First-principles data

Ga6AgBa (space group P4/mmm, #123), (201) facet by r2SCAN => work function φ 3.59 eV